DFT results

HSE06 (CP2K, on a learned potential's structure) gives the P hop along an interfacial Si(III)-O-Si(III) unit in Si(110)/SiO2 (structure E, site 21, θ(Si-O-Si) = 139°) a defect formation energy E_form, taking the atom in crystalline silicon as the reference of 4.06 eV and a reaction energy ΔE for the diffusion step of 0.814 eV.
r2SCAN (VASP, relaxed) predicts that C hopping along Si⁰-Si³⁺-O at a Si(110)/SiO2 interface, model A (entry 8: Si-Si 2.34 Å, Si-O-Si 134°) at +4.0% strain has a defect formation energy E_form, taking the atom in crystalline silicon as the reference of 0.986 eV and a reaction energy ΔE for the diffusion step of 2.67 eV.
HSE06 (VASP, on relaxed structures, mesh: 4) predicts that a single As hop via Si⁰-Si²⁺-O (Si(111)/SiO2 interface, model A, entry no. 8, r(Si-Si) = 2.41 Å, θ(Si-O-Si) = 130°, strain ε = -2.0%) has a defect formation energy E_form, taking the atom in crystalline silicon as the reference of 2.26 eV and a reaction energy ΔE for the diffusion step of 0.873 eV.
PET-MAD (a learned potential) gives Ge hopping along Si⁴⁺-O-Si⁴⁺ in amorphous SiO2 with an oxygen vacancy (across 46: Si-O-Si 166°) at +4.0% strain a defect formation energy E_form, taking the atom in crystalline silicon as the reference of 1.64 eV and a reaction energy ΔE for the diffusion step of 0.335 eV.
PET-MAD (a learned potential) predicts that Pb hopping along Si⁰-Si¹⁺-O at a Si(110)/SiO2 interface, model C (entry 45: Si-Si 2.39 Å, Si-O-Si 141°) at +5.0% strain has a defect formation energy E_form, taking the atom in crystalline silicon as the reference of 1.97 eV and a reaction energy ΔE for the diffusion step of -1.53 eV.
PET-MAD (a learned potential) predicts that H migration along the O–Si⁴⁺–O path at a thick, rough Si(001)/SiO2 interface under -1.5% strain (model A, around site 20, Si–O–Si angles 136° and 123°) has a defect formation energy E_form, taking the atom in crystalline silicon as the reference of 0.0263 eV and a diffusion barrier of 0.484 eV.
PET-MAD (a learned potential) gives Si migration along the O-Si⁴⁺-O path at the Si(110)/SiO2 interface (model B, around site 9, Si-O-Si angles 130° and 122°) a defect formation energy E_form, taking the atom in crystalline silicon as the reference of 3.74 eV and a reaction energy ΔE for the diffusion step of -1.29 eV.
PET-MAD (a learned potential) predicts that a single arsenic diffusion step following the S–Si⁴⁺–O route around site 27 in model D of the Si(111)–SiO2 boundary (substitutional S at one O position, 148° and 131° Si–O–Si angles) has a defect formation energy E_form, taking the atom in crystalline silicon as the reference of 3.63 eV and a reaction energy ΔE for the diffusion step of 0.463 eV.